DFT results

organosilicate glass (SiCOH) with 25% of the bridging O atoms replaced by CH2 (Si32C16O48H32 supercell), one HF molecule; PBE0-D3(BJ) on r²SCAN+rVV10 geometries (remark: not checked against measurements; the glass is a bond-switching model); median activation energy of permeability for 5 model cells (peak of the lowest-barrier path across the glass, gas-phase reference) -0.06 eV; 5-cell median of the bottleneck energy on the easiest diffusion path through the glass, relative to the most stable site 0.46 eV
the reaction CHC(C)O* → CCO* + CH* on Cu(111); optB88-vdW//rev-vdW-DF2 (remark: the same calculation in rev-vdW-DF2 missed its lab check; a lower path, on which other bonds change too, may exist); energy barrier for the surface reaction from the adsorbed initial state 0.59 eV
bimolecular gas-phase exchange GeCl4 + AlI3 → GeCl3I + AlClI2; r²SCAN-D4//ωB97X-D3(BJ) (remark: not checked against measurements); heat of reaction ΔH at 298 K -18.8 kJ mol⁻¹
a-C:H with 36 at.% H (modeled as C96H54), one He atom, at one cell's bottleneck, in a ring of 21 C atoms, centred 1.48 Å from the nearest atom of the undisturbed glass, closest contact He to H 1.77 Å; r²SCAN on r²SCAN+rVV10 geometries (remark: not checked against measurements; the glass is a bond-switching model); E_a for permeation (highest transition state on the easiest route through the glass vs. the free gas) 0.52 eV; diffusion barrier (highest point on the lowest-barrier path through the glass, relative to the lowest-energy site) 0.52 eV
the gas-phase dissociation WF6(PMe3) → WF5(PMe3) + F; PBE0-D3(BJ)//ωB97X-D3(BJ) (remark: not checked against measurements); bond dissociation energy at 0 K 3.91 eV
an O vacancy holding one H in amorphous Ga2O3, charge +1, with H bonded to Ga at 1.71 Å, Ga at 1.77 Å, and 2.65 Å from the nearest O; r²SCAN (remark: a learned potential made the glass; this method's wavenumbers just missed their lab check); highest harmonic wavenumber of H 1509 cm^-1; net charge on H by Bader partitioning -0.50 e
hexagonal GaN, copper substituting for gallium (CuGa), net spin 3 μB at charge +1 and 2 μB at charge 0; HISS (remark: such values missed their lab check); vertical emission energy for radiative capture of an electron by the defect in charge state +1 3.15 eV; Franck-Condon photoionization energy for hole release from charge +1 0.90 eV
AlN(10-10), with one NH2 on each top Al and one H on each top N, reaction N-H* + N-AlEt2* → (N)2AlEt* + C2H6 (later ligand exchange; following N-H* + AlEt3 → N-AlEt2* + C2H6; the grafted Al is bonded to one N and one NH2 of the surface), 0.93 nm² cell; rev-vdW-DF2//r²SCAN+rVV10 (remark: r2SCAN+rVV10 missed its lab check on barriers; a higher saddle may lie on the way; a lower path may exist); activation barrier 1.29 eV; reverse barrier from the adsorbed products 0.91 eV
β-Si3N4(10-10) with 4.5 NH2 and 4.5 NH per nm², surface N atom (bonded to H and 2 Si; 2.2 Å below the surface's top heavy atom; one of 6 alike); HSE06 ΔSCF on r²SCAN+rVV10 geometries (remark: its lab check passed, but had no case like this); N 1s binding energy (referenced to the vacuum level, calibrated to one measured line) 401.51 eV; N 1s core-level shift with respect to the substrate line 0.11 eV
InGaZnO4 (amorphous, quench rate = 3 K/ps), Ga atom (neighbours O at 1.81, 1.82, 1.88 and 1.92 Å; nearest metal Zn at 3.05 Å; 2.86 Å from the defect) at interstitial H (charge +1; as a hydroxyl; nearest metals Zn at 2.5 Å, In at 2.6 Å, Ga at 2.9 Å, Zn at 2.9 Å and Zn at 3.1 Å); HSE06 ΔSCF on r²SCAN geometries (remark: not checked against measurements; a learned potential made the glass; includes a lasting rearrangement of the glass; without the cell's charged background, about 0.2 eV higher per unit of positive charge); Ga 2p chemical shift in binding energy, referenced to the average of all Ga sites in the defect-free film 0.09 eV
pair of neutral Zr atoms in vacuum, lowest electronic state found, head-on collision, by centre-of-mass energy; scalar-relativistic PBE0 (remark: not checked against measurements); r_min(E = 1 eV) 1.778 Å; r_min(E = 3 eV) 1.712 Å; r_min(E = 10 eV) 1.577 Å; r_min(E = 30 eV) 1.394 Å; r_min(E = 100 eV) 1.146 Å; r_min(E = 300 eV) 0.907 Å
thermal Ir ALD on Ir(111) using (MeCp)Ir(CHD) followed by H2, doses: 10 Pa for 2 s then 100 Pa for 10 s, with 5 s purges, chd: 1,3-cyclohexadiene; a mean-field microkinetic model on r²SCAN+rVV10//rev-vdW-DF2 (worse than guessing on published processes) (remark: this model missed its lab check; the model has no sink for the precursor's carbon, so any that stays limits growth; no growth of Ir, with solid C favoured; that may be false, as this functional puts deposition too far uphill); net Ir GPC at 100 °C 0.00 atoms/nm²; net Ir GPC at 200 °C 0.00 atoms/nm²
2D heterojunction of monolayer MoSe2 and polar α-In2Se3-structured monolayer In2S3, 2×2 on √3×√3 cells, rotated by 30°, the polar layer strained to fit, the polar layer's dipole away from MoSe2, which lies on its sixfold side; rev-vdW-DF2 (remark: not checked against measurements; rough, as the gap is nearly or fully closed); vacuum-aligned VBM (upper-side vacuum) -5.538 eV; energy of the conduction band bottom with the top-side vacuum level set to zero -5.512 eV
gaseous PtCl3, name: platinum trichloride; ωB97M-V//ωB97X-D3(BJ); platinum 5d content of the orbital containing the added electron in the relaxed negative ion 62 %; chlorine 3p content of the orbital containing the added electron in the relaxed negative ion 38 %; RMS radius of the excess-electron orbital in the relaxed anion 1.8 Å
substitutional fluorine impurity (F_O) in amorphous In-Ga-Zn-O of composition In:Ga:Zn = 1:1:4, Fermi level at the conduction band minimum, against ½F2 and ½O2; HSE06 (remark: a learned potential made the glass; not checked against measurements; some of its traps are shallow in r2SCAN, and may ionise in a larger cell); std. dev. of formation energy over sites, q = -1 0.44 eV
free-standing (010) slab of monoclinic (P21/c) ZrO2 with 6 cation layers, with 1 H2O taken up on each face per 27 Å² cell; r²SCAN on r²SCAN+rVV10 geometries (remark: not checked against measurements; sensitive to the arrangement of H); absolute difference in E_vac between the top and bottom surfaces 0.27 eV
isolated neutral Be–Ne atom pair, lowest electronic state found, head-on collision, by centre-of-mass energy; scalar-relativistic ωB97M-V (remark: not checked against measurements); r_min(E = 1 eV) 1.735 Å; r_min(E = 3 eV) 1.270 Å; r_min(E = 10 eV) 0.984 Å; r_min(E = 30 eV) 0.777 Å; r_min(E = 100 eV) 0.565 Å; r_min(E = 300 eV) 0.3635 Å
unsupported (112) thin film of I41/amd anatase TiO2 with a thickness of 6 metal-atom layers, with 1 HCl taken up on each face per 29 Å² cell; one-shot HSE06 on r²SCAN+rVV10 orbitals and geometries (remark: this method missed its lab check; sensitive to the arrangement of H; the k-mesh can miss a band edge); ionisation energy from the bulk band edge (mean of both faces) 9.41 eV
an isolated pair of neutral Ti and Sr atoms, lowest electronic state found, relative to the separate atoms; scalar-relativistic Hartree-Fock (remark: not checked against measurements); E_int at R = 2 Å 5.488 eV; E_int at R = 2.2 Å 3.649 eV; E_int at R = 2.4 Å 2.439 eV; E_int at R = 2.6 Å 1.679 eV
a-InGaZnO (In:Ga:Zn = 1:1:2), Zn atom (neighbours O at 1.93, 1.95, 1.95 and 2.12 Å; H at 1.96 Å; nearest metal Zn at 2.98 Å; 1.96 Å from the defect) at interstitial H (charge 0; as H on metal; nearest metals Zn at 1.7 Å, Zn at 2.0 Å, Ga at 2.6 Å, Ga at 3.3 Å and In at 3.3 Å); r²SCAN (remark: a learned potential made the glass; the structure isn't a minimum in HSE06; the isotropic part lacks core polarization; this form is never the stable one in HSE06); ⁶⁷Zn isotropic hf coupling -36.9 MHz; ⁶⁷Zn hyperfine principal value (smallest in magnitude) -27.9 MHz; principal ⁶⁷Zn HFCC (middle in magnitude) -39.2 MHz; ⁶⁷Zn hyperfine coupling A_zz (largest-magnitude principal value) -43.7 MHz
the reaction Hf(N(CH3)2)* → Hf* + N(CH3)2* on Hf/N-terminated HfN(100); optB88-vdW//rev-vdW-DF2 (remark: this method puts whole depositions too far uphill; the program warned about an electronic state); reaction energy at infinite separation of the adsorbed species 0.85 eV
loss of CH3* from Al(CH3)* to leave Al* on the Mo(321) facet; harmonic transition-state theory on optB88-vdW//rev-vdW-DF2 (remark: the same calculation in rev-vdW-DF2 missed its lab check on barriers); lg(k_fwd/s⁻¹) at 200 °C 11.1; lg(k_fwd/s⁻¹) at 300 °C 11.4; lg(k_fwd/s⁻¹) at 400 °C 11.6; log10 of the reverse rate constant in s⁻¹ at 300 °C, per site at unit coverages 7.2
[Pb(C2O4)(H2O)2]⁰(aq), distorted seesaw, singlet, ligand bound by 2 carboxyl O; ligand, in any protonation state: oxalate; ωB97M-V/SMD//B3LYP-D4 with no outer waters; Pb charge in Knizia's intrinsic atomic orbital scheme 1.36 e; intrinsic atomic orbital charge on the oxalate ligand -1.60 e; average H2O ligand charge (IAO) 0.12 e; partial charge on the most positive H atom from intrinsic atomic orbital analysis 0.430 e
reaction SiH3Cl* → SiH3* + Cl* on Si-terminated NiSi2(111) precovered with 3.3 (EtCp) per nm², 1.54 nm² cell; rev-vdW-DF2 (remark: the layer has a lower arrangement that the search missed; the barrier may be too high, as the path starts above the reactants' lowest state; the surface itself rearranges; the search may have missed a lower arrangement of the layer); stretched Si-Cl bond length in the TS geometry (bond breaking) 2.60 Å; magnitude of the imaginary frequency at the transition state in the rigid-slab approximation 151 cm^-1; total net Bader charge of the adsorbed species in the TS geometry -0.33 e; change in forward activation energy on including zero-point energy -0.04 eV